At the DFT (r2SCAN) level, Zn2Sc5Te (I4/mcm) shows a net spin magnetisation including spin-orbit coupling of 1.40 μB per formula unit. According to DFT (r2SCAN), Mn5Ta4Ti (P4/mmm) has a net spin magnetisation including spin-orbit coupling of 0.27 μB per formula unit. At the r2SCAN+rVV10 level, La2Ba2Sb2O (I4/mmm) shows a net spin magnetisation including spin-orbit coupling of 0.46 μB per formula unit. According to r2SCAN+rVV10, PdY6Te2 (P-62m) has a net spin magnetisation including spin-orbit coupling of 1.26 μB per formula unit. At the r2SCAN+rVV10 level, BiBa7S5 (Cmcm) shows a net spin magnetisation including spin-orbit coupling of 0.94 μB per formula unit. According to DFT (r2SCAN), Pd4WTi5 (P4/mmm) has a net spin magnetisation including spin-orbit coupling of 1.30 μB per formula unit. According to DFT (r2SCAN), IrFe3P8 (P2/m) has a net spin magnetisation including spin-orbit coupling of 0.92 μB per formula unit. At the DFT (r2SCAN) level, IrLa4Ge2 (C2/m) shows a net spin magnetisation including spin-orbit coupling of 0.30 μB per formula unit. At the DFT (r2SCAN) level, ZnAg2SbS4 (I-4) shows a net spin magnetisation including spin-orbit coupling of 0.79 μB per formula unit. At the DFT (r2SCAN) level, tetrahedrite Cu12Sb4S13 shows a net spin magnetisation including spin-orbit coupling of 1.86 μB per formula unit. At the DFT (r2SCAN) level, Al3PtY4 (Pmm2) shows a net spin magnetisation including spin-orbit coupling of 0.50 μB per formula unit. At the r2SCAN+rVV10 level, Pa2Se4I (Ima2) shows a net spin magnetisation including spin-orbit coupling of 0.85 μB per formula unit. At the r2SCAN+rVV10 level, Np2RbS4 (P2/m) shows a net spin magnetisation including spin-orbit coupling of 6.74 μB per formula unit. At the DFT (r2SCAN) level, Ni4Hf (P4/mmm) shows a net spin magnetisation including spin-orbit coupling of 0.76 μB per formula unit. According to DFT (r2SCAN), Rh4LaBa2Sb3 (P-4m2) has a net spin magnetisation including spin-orbit coupling of 0.65 μB per formula unit. According to DFT (r2SCAN), IrNi2Se4 (Imma) has a net spin magnetisation including spin-orbit coupling of 0.07 μB per formula unit. At the r2SCAN+rVV10 level, URbTe2Cl (P2_1/m) shows a net spin magnetisation including spin-orbit coupling of 1.91 μB per formula unit. At the r2SCAN+rVV10 level, Y5Sb3 (P6_3/mcm) shows a net spin magnetisation including spin-orbit coupling of 1.33 μB per formula unit. At the DFT (r2SCAN) level, Mg3Sc4Th (P4/mmm) shows a net spin magnetisation including spin-orbit coupling of 0.15 μB per formula unit. According to DFT (r2SCAN), Pt2Ni6W (P-1) has a net spin magnetisation including spin-orbit coupling of 1.94 μB per formula unit. According to DFT (r2SCAN), Eu3SbO7 (Cmcm) has a net spin magnetisation including spin-orbit coupling of 17.93 μB per formula unit. At the DFT (r2SCAN) level, Ni8Sb (I4/mmm) shows a net spin magnetisation including spin-orbit coupling of 3.57 μB per formula unit. According to DFT (r2SCAN), Pt2Ba3 (R-3c) has a net spin magnetisation including spin-orbit coupling of 0.26 μB per formula unit. At the DFT (r2SCAN) level, GaPtLa4 (P2_1/m) shows a net spin magnetisation including spin-orbit coupling of 0.48 μB per formula unit.